Calculated properties

compound & system & method & remark & out-of-plane IR intensity per cell [km/mol] \\
\hline
(2×1)-reconstructed Si(100) surface with each dimer capped by one NH₂ and one H and all NH₂ on the same side of the row & band of the rock of CH3 bonded to Si (the highest in wavenumber of 3 such; 3 modes per cell) at the reacting site after the step N-H* + SiMe3(NMe2) → N-SiMe3* + HNMe2, supercell cross-section 1.2 nm² & rev-vdW-DF2 & not checked against measurements; the product may have lower forms & 34 \\